DFT results

| Crystal | Case | Theory | Remark | Nuclear quadrupole interaction constant C_Q(¹¹⁵In) [MHz] |
|---|---|---|---|---|
| amorphous InGaZnO4 generated with a cooling rate of 3 K/ps | In atom (bonded to 5 O; to 6 O without the defect; 2.24 Å from the defect) at an O vacancy (charge +2; the missing O was bonded to 1 In, 2 Ga and 1 Zn; nearest metals In at 2.2 Å, Zn at 2.4 Å, Ga at 2.5 Å, Ga at 2.8 Å and In at 3.1 Å) | HSE06 on r2SCAN geometries | such values missed their lab check, which had only other elements; a learned potential made the glass | -208 |